| compound | system | theory | ⟨S²⟩ at 0.4 Å | ⟨S²⟩ at 0.45 Å | ⟨S²⟩ at 0.5 Å | ⟨S²⟩ at 0.6 Å | ⟨S²⟩ at 0.7 Å | ⟨S²⟩ at 0.8 Å |
|---|---|---|---|---|---|---|---|---|
| an isolated pair of neutral La and Pb atoms | lowest electronic state found, spin-unrestricted | scalar-relativistic r²SCAN | 0.75 | 0.75 | 0.75 | 0.75 | 1.77 | 0.79 |